DFT results

amorphous Al2O3 with 7.2 OH per nm², band of the bend of OH bonded to three Al (the lower in wavenumber of 2 such; one mode per cell), 1.1 nm² cell by GGA-PBEsol (remark: not checked against measurements; one small patch, and a learned potential made the glass) → IR band intensity per simulation cell (electric field along the surface normal) 11 km/mol